First-principles data

| compound | space group | functional | cell volume per atom [Å³ per atom] |
|---|---|---|---|
| ClLa4O4P | C2/m | SevenNet-0 (machine-learned potential) | 20.6 |